Calculated properties

Task: estimate the DFT (r2SCAN) result for the Pd3NiSi4(012) surface in P21/m (spin polarization neglected).
Answer: E_vac − EF 4.80 eV

Q: What does DFT (r2SCAN) give for WRe3C2 in P63/mmc?
A: The rigidity modulus is 256 GPa and the Young's modulus E is 634 GPa.

Q: What does r2SCAN+rVV10 give for Bi2Ta2O in P1 (remark: the magnetic order is undecided)?
A: The net magnetic moment μ is 0.01 μ_B/atom.

Q: What does BEEF-vdW give for magnesium metaborate in C2/c (compare: mixture)?
A: The DFT formation energy E_form (BEEF-vdW) is -2.501 eV per atom, the BEEF-vdW ensemble standard deviation of the formation energy is 0.247 eV per atom, the uncertainty in the energy above the competing-phase mixture is 29 meV per atom and the fraction of the ensemble in which it is lower in energy than the mixture of competing phases is 1 %.

Task: estimate the r2SCAN+rVV10 result for W2ZrO7 in P21/c.
Answer: ΔHf -2.68 eV per atom

Q: What does r2SCAN+rVV10 give for Sb2SiS6 in P-31c?
A: The ΔHf is -0.32 eV per atom.

Task: estimate the DFT (r2SCAN) result for PtKRb in P63/mmc.
Answer: ΔHf -0.02 eV per atom

Q: What does DFT (r2SCAN) give for W4MnSi2 in C2/m?
A: The calculated band-gap energy is 0.00 eV.

Q: What does DFT (r2SCAN) give for CuAuGe in Cmcm?
A: The ΔHf is 0.14 eV per atom.

Q: What does DFT (r2SCAN) give for Pt3Ge2 in Cmcm?
A: The calculated band-gap energy is 0.00 eV.

Task: estimate the DFT (r2SCAN) result for CuPtCo6 in Fm-3m.
Answer: net magnetic moment μ 1.47 μ_B/atom

Q: What does HSE06 with spin-orbit coupling give for Sb2SiTe4 in R-3m?
A: The Eg(HSE06) − Eg(HSE06+SOC) is 0.28 eV and the band gap calculated using HSE06 without spin–orbit coupling is 0.28 eV.

Q: What does DFT (r2SCAN) give for Sc2Ba2Te5 in Cmcm?
A: The mass density is 5.24 g/cc, the energy relative to competing phases is 93 meV per atom and the cohesive energy is 4.28 eV per atom.

Q: What does r2SCAN+rVV10 give for SnGaInGe2Te in Pmma?
A: The mass density is 5.50 g/cc, the energy relative to competing phases is 46 meV per atom, the cohesive energy is 3.40 eV per atom and the N(EF) is 0.06 per eV per atom.

Task: estimate the DFT (r2SCAN) result for Ti3Mn4Al in Im-3m.
Answer: bulk modulus B 91 GPa

Task: estimate the r2SCAN+rVV10 result for ZrC2O6 in P-1.
Answer: calculated band-gap energy 4.32 eV

Task: estimate the DFT (r2SCAN) result for the Ni2TcB2(001) surface in C2/m (spin polarization neglected).
Answer: E_surf 2.22 J/m^2

Task: estimate the r2SCAN+U result for HfMn2F12 in R-3.
Answer: rigidity modulus 11 GPa and Young's modulus E 23 GPa

Q: What does r2SCAN+rVV10 give for Mg4B3H4O6F in P2?
A: The net magnetic moment μ is 0.00 μ_B/atom.

Q: What does r2SCAN+DMFT at 600 K with a fixed double counting give for MnTiAs in P-62m (double counting: fixed, bands: r2scan, kelvin: 600)?
A: The share of the density of states projected onto magnetic ions at the poorer gap edge in dynamical mean-field theory (0 if there is no gap or a wide band sets it) is 0.00 %.

Task: estimate the hybrid DFT (HSE06) result for double perovskite Sr2AlTaO6 in Fm-3m.
Answer: calculated minimum direct band gap 5.23 eV and calculated electronic band gap Eg with SOC included 5.13 eV

Task: estimate the r2SCAN+rVV10 result for SnCr2Se5 in C2/m.
Answer: maximum on-site magnetic moment 3.00 μB, magnetisation μ0M 0.00 T, modulus of the electron spin polarization P(EF) 0.00 % and energy of the lowest non-ferromagnetic order relative to the ferromagnetic state -8 meV per magnetic atom

Task: estimate the DFT (r2SCAN) result for Al3OF7 in Cmcm.
Answer: bulk modulus B 95 GPa

Task: estimate the DFT (r2SCAN) result for AlGe5 in P63/mmc.
Answer: net magnetic moment μ 0.00 μ_B/atom

When Al2O3 (C2/m) is measured, the density is 3.56 g/cm³ (θ, 293 K). When Al2O3 (corundum, R-3c) is measured, the cohesive energy is 731 kcal/mol, or 6.34 eV per atom.
Q: What does r2SCAN+rVV10 give for theta-aluminum(III) oxide?
A: The mass density is 3.64 g/cc and the cohesive energy is 6.54 eV per atom.

Task: estimate the r2SCAN+rVV10 result for barium zirconium selenide in Pnma.
Answer: ΔHf -1.96 eV per atom

Task: estimate the DFT (r2SCAN) result for the (131) surface of Nb5B2N2 in Cmmm.
Answer: E_vac − EF 3.60 eV

Q: What does r2SCAN+rVV10 give for Sn2GaSb in P-421m?
A: The mass density is 5.63 g/cc, the energy relative to competing phases is 21 meV per atom, the cohesive energy is 3.27 eV per atom and the N(EF) is 0.02 per eV per atom.

Task: estimate the r2SCAN+rVV10 result for layered monoclinic germanium(IV) selenide.
Answer: net magnetic moment μ 0.00 μ_B/atom

Task: estimate the r2SCAN+U result for cobalt rhodium oxide in Fd-3m.
Answer: bulk modulus B 201 GPa

Task: estimate the DFT (r2SCAN) result for V3C2 in Fddd.
Answer: calculated band-gap energy 0.00 eV

Task: estimate the DFT (r2SCAN) result for RuNiLaBaO6 in R3.
Answer: E(trial's own order) − E(lowest order found, collinear or not) 0.0 meV per magnetic atom, frozen-geometry noncollinear (NCL) energy gain 0.0 meV per magnetic atom, stabilisation energy of non-collinear magnetic order with respect to the lowest-energy collinear order 0.0 meV per magnetic atom, noncoplanar energy gain ΔE vs. the lowest collinear or coplanar spin arrangement 0.0 meV per magnetic atom, energy gain of the most stable spin configuration, collinear or otherwise, over ferromagnetic alignment 29 meV per magnetic atom and magnetization allowing for noncollinear spins 0.00 T